Q: What does r2SCAN give for Ga on Zn's site in MgZnO2 (space group Pmc21) (an ordered alloy)?
A: The distance from the Ga atom to its nearest neighbour, O (charge +1) is 1.86 Å and the displacement of the Ga atom from the lattice site (charge +1) is 0.00 Å.

Q: What does ωB97M-V/SMD//B3LYP-D4 give for the second transition state in the aqueous cleavage of the Si-O bond of Si(OH)2F-OH by F⁻ with NH4⁺ (3 further explicit waters, etchant at 1 mol/L, its parts already together, associative path; at this point: 2 H transfers)?
A: The Si-O Wiberg bond order (bond to the leaving group) is 0.58, the intrinsic atomic orbital charge on the central Si is 1.97 e and the intrinsic atomic orbital charge on the leaving O is -0.78 e.

Task: estimate the r²SCAN+rVV10 result for the reaction PH3(g) → PH2* + H* (dissociative adsorption; PH2 goes to the Al atom and H to the N atom) at two bonded surface atoms (bare Al and bare N) on bare (10-10) face of AlN (calculated in a cell of 1.23 square nanometers).
Answer: P-Al distance at the transition state (a bond that the reaction forms) 3.00 Å, H-N distance at the transition state (a bond that the reaction forms) 1.54 Å, P-H distance at the transition state (a bond that the reaction breaks) 1.71 Å and lower bound on the transition state's imaginary frequency 1201 cm-1

Q: What does r2SCAN give for an In atom (bonded to 5 O; 3.64 Å from the defect) at an O vacancy (charge +2; the missing O was bonded to 2 In and 1 Zn; nearest metals In at 2.4 Å, Zn at 2.6 Å, In at 2.8 Å, In at 3.0 Å and In at 3.1 Å) in indium zinc oxide (amorphous, 2 In per 1 Zn) (remark: such values missed their lab check, which had only other elements; a learned potential made the glass)?
A: The quadrupole coupling C_Q of ¹¹⁵In is -229 MHz and the field-gradient asymmetry η is 0.61.

Task: estimate the r²SCAN-D4/SMD//B3LYP-D4 with no outer waters result for the aqueous half-reaction [VO2F2(OH)]²⁻ + H⁺ + e⁻ ⇌ [VOF2(OH)2]²⁻ (remark: the same calculation in ωB97M-V/SMD missed its lab check; the method's mean absolute error on like measurements is 0.26 V).
Answer: standard reduction potential vs SHE 0.18 V

Q: What does r²SCAN+rVV10 give for Pca2₁ Hf0.5Zr0.5O2 with 6.25% Mg on cation sites, compensated by vacancies on 3.12% of O sites ((111) epitaxial film, biaxial strain of 0%, alloy modelled by one Hf15Zr15Mg2O62 SQS, spatially uniform switching via a tetragonal structure) (remark: not checked against measurements; the tetragonal structure is distorted)?
A: The switching barrier is 32.7 meV per formula unit, the energy of the reversed state relative to the start, with the dopants left in place is 6.2 meV per formula unit, the spontaneous polarization (half the charge switched along c) is 45.5 μC/cm² and the spontaneous polarization (normal to the film) is 26.5 μC/cm².

Q: What does HSE06 give for substitutional Fe on the Ge site in rutile GeO2 (most stable geometry for each charge state) (remark: the supercell may bias an open shell's anisotropy; not checked against measurements)?
A: The transition level above the valence band top at a hydrostatic volume change of -1.5% (+1/0) is 0.163 eV, the transition level above the valence band top at a hydrostatic volume change of +1.5% (+1/0) is 0.221 eV, the transition level above the valence band top at -2% biaxial strain in the (001) plane (+1/0) is 0.113 eV, the transition level above the valence band top at +2% biaxial strain in the (001) plane (+1/0) is 0.322 eV, the transition level above the valence band top at -1% strain under uniaxial stress along [100] (+1/0) is 0.184 eV and the transition level above the valence band top at +1% strain under uniaxial stress along [100] (+1/0) is 0.212 eV.

Q: What does rev-vdW-DF2 give for the reaction Al(CH3CH(CH2)CH3)(acac)* → Al(acac)* + CH3CH(CH2)CH3* on Al-terminated NiAl(100) (acac: acetylacetonate) (remark: this method missed its lab check)?
A: The activation barrier from the adsorbed reactant is 1.38 eV.

Task: estimate the HSE06 result for Fe on Ga's site with added H near the interface of SiO2 on the polar faces of GaN (3.2 Å into the GaN from interface 1, the Ga face, (0001), of GaN against SiO2) (remark: one site in one model; its depth differs with its charge; not checked against measurements).
Answer: binding energy (positive if bound) relative to a free H atom (charge +1 before and after) 3.69 eV, binding energy (positive if bound) relative to a free H atom (charge 0 before and after) 2.49 eV, binding energy (positive if bound) relative to a free H atom (charge -1 before and after) 1.62 eV, binding energy (positive if bound) relative to a free H atom (Fermi level at the VBM of GaN) 3.58 eV, binding energy (positive if bound) relative to a free H atom (Fermi level at mid-gap of GaN) 2.49 eV and binding energy (positive if bound) relative to a free H atom (Fermi level at the CBM of GaN) 1.70 eV

Task: estimate the G0W0@ωB97X-D3(BJ)//ωB97X-D3(BJ) result for gaseous MeNHNH2 (name: methylhydrazine).
Answer: binding energy of occupied level 7 (counted from the highest, with levels of like energy grouped) 17.4 eV

Q: What does HSE06 give for an O atom (bonded to 2 Zr at 2.08 to 2.41 Å and 2 Hf at 2.16 to 2.30 Å; 2.3 Å from the defect's centre; 5.2 Å into the orthorhombic Hf0.5Zr0.5O2 from the interface) at an O vacancy (charge +2; 4.5 Å into the orthorhombic Hf0.5Zr0.5O2 from the interface) in a stack of (100)-oriented orthorhombic Hf0.5Zr0.5O2 on amorphous SiO2 (remark: one small model of the interface; the alloy is an ordered stand-in; includes a wider rearrangement of the stack)?
A: The intrinsic-atomic-orbital (IAO) charge of O (ground state) is -0.82 e.

Q: What does LAK on r²SCAN geometries give for an O atom (bonded to 3 In and 1 Ga; 2.98 Å from the defect) at an O vacancy (charge +2; the missing O was bonded to 3 In and 1 Ga; nearest metals In at 2.3 Å, In at 2.4 Å, Ga at 2.4 Å, In at 2.5 Å and Ga at 3.7 Å) in amorphous oxide with a metal composition of In:Ga:Zn = 3:2:1 (remark: such values missed their lab check; a learned potential made the glass)?
A: The quadrupole coupling C_Q of ¹⁷O is -1.80 MHz.

Task: estimate the r²SCAN on HSE06 geometries result for a defect pair of substitutional Ga on the Al site and substitutional F on the O site in corundum (Al2O3) (charge 0, spin 1/2, about C1 symmetry, nucleus: O with 3 Al at 1.82 to 1.92 Å and 1 Ga at 1.94 Å, 1.94 Å from the atom with the most spin) (remark: this charge is never the stable one; in a test radical the isotropic part was over 25% off the all-electron value).
Answer: isotropic ¹⁷O hyperfine coupling a -120 MHz and axial ¹⁷O hyperfine coupling b (A∥ = a + 2b) -14.9 MHz

Q: What does r2SCAN give for an H atom (neighbours Ga at 1.60 Å (which has 4 O), Ga at 2.05 Å (3 O); nearest O at 2.67 and 2.71 Å) at an O vacancy holding one H (charge -1; as H on metal; the missing O was bonded to 1 In and 2 Ga; nearest metals Ga at 1.7 Å, Ga at 2.1 Å, Ga at 2.5 Å, In at 3.2 Å and In at 3.4 Å) in amorphous oxide with a metal composition of In:Ga:Zn = 1:2:1 (remark: such values missed their lab check, which had only other elements; a learned potential made the glass; metals trap two of the electrons, and in HSE06 such forms are almost never as stable as charge +1; includes a lasting rearrangement of the glass)?
A: The quadrupole coupling C_Q of ²H is 0.075 MHz and the field-gradient asymmetry η is 0.12.

Task: estimate the RPBE ΔSCF on r²SCAN+rVV10 geometries result for an Al atom (in CH3Al; bonded to C, and to 3 Rh of the surface) of the adsorbed product of the step AlMe2* → AlMe* + Me* (earlier: AlMe3 monomer dissociates at its bond to Me) on clean Rh(111) (θ = 1.01 nm⁻²) (remark: not checked against measurements; the product may have lower forms).
Answer: core-level Al 2p3/2 binding-energy shift (relative to Al bonded to 3 C in gaseous AlMe3, after adding the adsorbate-free surface's work function) -2.08 eV

Task: estimate the RPBE//rev-vdW-DF2 result for the reaction H2* → 2 H* on Ni-terminated δ-Ni2Si(100) (axes b < a < c) precovered with 13.4 Si per nm² (1.05 nm² cell).
Answer: activation barrier from the adsorbed reactant 0.82 eV and energy of the transition state relative to the gas-phase reactant 0.85 eV